Formula  Symmetry  Case  Functional  Remark  HSE06-calculated hydrogen adsorption energy ΔE_H [eV]
ScRhTe  F-43m  (110) surface  the study of adsorption in HSE06 (starting from r2SCAN+rVV10's structures)  at this coverage  -0.36